Q: What does RPBE//rev-vdW-DF2 give for SiH$_{3}$Cl adsorbed on Si-terminated tetragonal WSi$_{2}$(112) precovered with 4.0 N(CH$_{3}$)$_{2}$ per nm² (1.24 nm² of surface per periodic cell) (remark: the same calculation in rev-vdW-DF2 missed its lab check on clean surfaces)?
A: The adsorption energy (negative if bound) is 0.20 eV and the change in adsorption energy from the clean surface (positive if weaker) is 0.05 eV.

Task: estimate the optB88-vdW on rev-vdW-DF2 geometries result for an ordered monolayer of the carboxylic acid C12H22O2 (R-COOH → RCOO* + H*, R = undec-10-enyl, H* on a surface anion) on adsorbate-free wurtzite-structure ZnO(10$\bar{1}$0) (packing density 3.98 molecules/nm², 2 per supercell) (remark: this kind of calculation missed its lab check; such changes were mostly too negative).
Answer: change in work function on coating (the step in the vacuum level, with no band bending) -0.21 eV

Task: estimate the r²SCAN + one-dimensional multiphonon theory with HSE06 coupling result for iron on the zinc site ($\mathrm{Fe_{Zn}}$) in ZnTe [F$\bar{4}$3m, no. 216] (M$_{tot}$ = 4 μ_B at q = 0, M$_{tot}$ = 3 μ_B at q = -1) (remark: other routes probably dominate; depends on where the coupling is taken; such values missed their lab check badly, and real capture can be far faster).
Answer: direct multiphonon capture cross-section at 300 K (electron capture at charge 0) 1.2e-23 cm²

Q: What does r²SCAN+rVV10 give for the reaction Si-O + NH3 → Si-NH2 + H-O of one molecule with one Si-O bond in low-density SiO$_{2}$ glass (in the product structure for one 1.63 Å bond of the attacked SiO4 unit, selected for low transition-state energy, the leaving O bridging 2 Si at an angle of 125°) (remark: the glass is a bond-switching model)?
A: The distance from the attacked Si to the leaving O is 3.04 Å, the distance from the attacked Si to the molecule's N is 1.72 Å, the distance from the molecule's N to the transferred H is 1.59 Å and the distance from the leaving O to the transferred H is 1.00 Å.

Q: What does HSE06 at r²SCAN's lattice give for the complex formed by lithium on the magnesium site and an interstitial hydrogen atom ($\mathrm{Li_{Mg}}$–$\mathrm{H_{i}}$) in MgO [Fm$\bar{3}$m, no. 225] (Cs geometry, charge q = 0)?
A: The bond length H-O (at the defect) is 0.969 Å, the distance H···O (to the nearest acceptor that the defect's H faces) is 2.024 Å and the bond length Li-H (at the defect) is 1.740 Å.

Task: estimate the r²SCAN with HSE06 band edges result for I on Ge's site in diamond-cubic Ge [Fd-3m] (remark: an unsure finite-size correction; spin-orbit coupling matters here, and is left out; a charge may not be stable; this method missed its lab check).
Answer: transition level above valence band (0/-1) 0.74 eV and transition level below conduction band (0/-1) 0.02 eV

Q: What does HISS give for N on O's site with added F near the interface of amorphous Al2O3 on amorphous InGaZnO4 (0.2 Å into the amorphous InGaZnO4 from interface 1) (remark: one site in one model; includes a wider rearrangement of the stack; its depth differs with its charge; not checked against measurements)?
A: The binding energy (positive if bound) relative to a free F atom (charge +4 before and after) is 4.16 eV, the binding energy (positive if bound) relative to a free F atom (charge +3 before and after) is 4.79 eV and the binding energy (positive if bound) relative to a free F atom (Fermi level at mid-gap of amorphous InGaZnO4) is 3.79 eV.

Task: estimate the RPBE//rev-vdW-DF2 result for SiH(CH$_{3}$)$_{3}$* dissociation into SiH(CH$_{3}$)$_{2}$* and CH$_{3}$* on Br-precovered Mo(110) (5.3 Br/nm²) (1.12 nm² of surface per periodic cell) (remark: the layer rearranges into a higher form than its reference, and a lower one may exist; only an estimate, as no saddle converged; the reactant is unbound in this method, so this means little).
Answer: activation barrier from the adsorbed reactant 1.23 eV

Task: estimate the r²SCAN+rVV10 result for the band of the rock of CH3 bonded to Si (mixed with the antisymmetric Si-C stretch of CH3 bonded to Si; the 2nd highest in wavenumber of 3 such; 2 modes per cell) at the reacting site after the step O-H* + SiMe3(NMe2) → O-SiMe3* + HNMe2 on Si0.5Ge0.5(100), with OH on each dimer's Si and H on its Ge, on alternate sides of the row (1.2 nm² cell) (remark: one random arrangement of the alloy; the product may have lower forms).
Answer: harmonic wavenumber (intensity-weighted mean) 770 cm-1

Task: estimate the DD-PBE0 on HSE06 geometries result for Mg on Al's site next to Zn on Al's site in alpha-Al2O3 [R-3c] (charge +1, spin 3/2, about C1 symmetry, nucleus: O with 2 Al at 1.85 to 1.93 Å, 1 Mg at 1.95 Å and 1 Zn at 1.98 Å, 4.2 Å from the atom with the most spin).
Answer: isotropic ¹⁷O hyperfine coupling a -14.6 MHz, axial ¹⁷O hyperfine coupling b (A∥ = a + 2b) -18.3 MHz, quadrupole coupling eQVzz/h of ¹⁷O -6.97 MHz and net spin on the atom (in its Voronoi cell) 0.364 electrons

Task: estimate the DD-PBE0 on HSE06 geometries result for C on B's site next to a vacancy of N in BN [F-43m] (charge +1, spin 1/2, about C3v symmetry, nucleus: C with 3 N at 1.47 Å, part of the defect and with the most spin).
Answer: isotropic ¹³C hyperfine coupling a 394 MHz, axial ¹³C hyperfine coupling b (A∥ = a + 2b) 62.8 MHz and net spin on the atom (in its Voronoi cell) 0.557 electrons

Task: estimate the HSE06+D3(BJ) result for oxygen on the sulfur site near the a-HfO$_{2}$/1L-MoS$_{2}$ interface (2.1 Å into the monolayer MoS2 from interface 1, at a site bonded to 3 Mo, Fermi level at the VBM of monolayer MoS2, against O2 molecules and orthorhombic S8) (remark: one site in one model; not checked against measurements).
Answer: formation energy (charge 0) -0.55 eV